First-principles data

- Janus SnSSe (P3m1), isolated sheet, 2-layer slab: HSE (remark: doubtful) ionization energy 6.87 eV
- MgBr2, isolated sheet: r2SCAN+D3(BJ) ionization energy 7.72 eV
- GaAlN2 (R-3m), (11-20) facet, 5.9 Å slab: LDA ionization energy 4.89 eV
- Mo2S3Se (P21/m), isolated sheet, 2-layer slab: optB88-vdW ionization energy 5.25 eV
- ZrSiO4 (F-43m), (110) facet, 8.8 Å slab: GGA-PBEsol ionization energy 5.90 eV
- GeSiCSn (R3m), (11-20) facet, 3.7 Å slab: GGA-PBEsol ionization energy 4.95 eV
- InAlS3 (R-3), (10-10) facet, 7.3 Å slab: HSE06@PBE ionization energy 7.10 eV
- AgNO2 (Imm2), isolated sheet, 3-layer slab: PBE+D3(BJ) ionization energy 6.42 eV